Computed values

Co₃Ni (Pmmn), (0 0 1) face, 12.8 Å film | optB88-vdW (remark: doubtful: it includes the strain energy of another functional's geometry) | surface energy γ 2.74 J/m²
LaYCu₂Si₂ (P-3m1) | r2SCAN+D3(BJ)-ATM | average DOS within approximately ±0.2 eV of the Fermi level 0.320 states/eV per atom
OsOF3 (Cmcm) | r2SCAN+D3(BJ) | atomic volume 11.6 Å³ per atom
Te₂BiAsCl₂ (Cm) | rVV10 | directional harmonic mean hole mass ⟨1/m_h*⟩⁻¹ 0.556 m_0 | mixing enthalpy with respect to P63mc TeAsCl and P63mc TeBiCl 3.170 meV/atom